Simulation summary

a fit to the RPA's screening (on r2SCAN's bands) run on Mo2SeS3 (No. 194) finished: inverse screening length = 1.37 Å⁻¹
r²SCAN run on BaNb4O11(10-10) surface (No. 182) finished: γ_surf = 0.87 J/m2
r2SCAN+rVV10 run on spinel ZnGa2O4 (Fd-3m) finished: atomic volume = 10.3 Å³/atom
GGA-PBEsol run on Pm4HgSe3 (I4/mmm) finished: E_f = -1.56 eV atom⁻¹
r²SCAN run on α-Ca3N2 finished: mass density = 2.66 g/cm³, energy relative to the most stable decomposition products = -63 meV per atom, atomization energy per atom = 4.13 eV atom⁻¹ [lab value: density = 2.63 g/cm³ (cubic, X-ray)]
r²SCAN run on UHfZr2C4 (No. 160) finished: E_f = -0.84 eV atom⁻¹
r²SCAN run on Cu3Pt3S8 (No. 166) finished: modulus of elasticity in shear = 27 GPa, Young's modulus = 71 GPa
GGA-PBEsol run on Sc2OsRh (No. 225) finished: compression modulus = 168 GPa